GGA-PBEsol predicts that orthorhombic Cd5FeZr6 (Immm, No. 71) has a frequency of the lowest Γ-point optical mode (negative values denote imaginary frequencies) of 10.42 cm^-1.

PET-MAD-S 1.6 (machine-learned potential) predicts that monoclinic Cd2Hg4SeTe5 (Cm, No. 8) has a frequency of the lowest Γ-point optical mode (negative values denote imaginary frequencies) of 16.88 cm^-1.

PET-OMat-S (machine-learned potential) gives LuFeZn4 (F-43m) a frequency of the lowest Γ-point optical mode (negative values denote imaginary frequencies) of 90.17 cm^-1.

GGA-PBEsol gives hexagonal As2Ba3Bi (P-62m, No. 189) a frequency of the lowest Γ-point optical mode (negative values denote imaginary frequencies) of 33.28 cm^-1.